Computed values

crystal, symmetry, case, method, remark, result
monoclinic BaAs3, P2_1/c, -, DFT-LDA, -, calculated bandgap 1.0 eV
tetragonal HfPtNiZn(100) surface, I-4m2, thickness t = 9.9 Å, mBEEF, doubtful: it includes the strain energy of another functional's geometry, surface energy 1.9 J/m²
tetragonal Ti3PtO, I4/mcm, "neutral vacant titanium site (Va(Ti)) (14-fold site), 40 atoms/cell", GGA-PBEsol, -, density of states N(E) averaged over approximately EF ± 0.4 eV 0.866 states/eV per atom
Pt3Ge2Si2, C2/m, "(001) surface, 5.0 Å film", PET-OMAD-S (machine-learned potential), -, surface energy 1.2 J/m²
monoclinic Cs2ZnPo2, C2/c, "potassium incorporated on the cesium sublattice (K(Cs)), substitution level 1/12", r²SCAN+D4, -, calculated largest Eg near the Fermi energy 1.835 eV; calculated E_LUMO − E_HOMO 1.835 eV
monoclinic Ba7Sb4O(010) surface, C2/m, thickness t = 8.5 Å, HISS+SOC, -, calculated bandgap 1.0 eV
hexagonal Nb4C2SiGe(11-20) surface, P-6m2, thickness t = 4.8 Å, r²SCAN, -, mean nearest-neighbor separation 2.232 Å; film thickness measured between the outermost atomic centers 3.573 Å; minimum atomic pair distance r_min 2.062 Å
rhombohedral TiCoAl2(11-20) surface, R-3m, thickness t = 6.9 Å, r²SCAN+rVV10, doubtful: it includes the strain energy of another functional's geometry, surface energy 1.7 J/m²
tetragonal CaIr2Zn4(101) surface, I4/mmm, thickness t = 8.2 Å, r²SCAN, -, surface energy 1.5 J/m²
monoclinic NiPt, C2/m, -, r²SCAN, -, lattice parameter a 5.340 Å; b-axis lattice constant 5.340 Å; lattice parameter c 7.844 Å
orthorhombic Pb2SnS3(001) surface, Immm, thickness t = 6.2 Å, GGA-PBEsol, doubtful, workfunction 3.8 eV
monoclinic MnFePt2Ni8, C2/m, -, GGA-PBEsol, -, net magnetic moment μ 1.0 Bohr magnetons per atom